DFT results

O₂* → 2 O* on Cl-precovered Rh(111) (4.0 Cl/nm²), A = 1.01 nm² by rev-vdW-DF2 => TS bond distance of the cleaving O–O bond 1.68 Å, rigid-slab imaginary frequency at the first-order saddle point, given as a positive number 398 cm-1, net Bader charge of the adsorbate at the transition state -0.89 e, change in forward activation energy on including zero-point energy -0.04 eV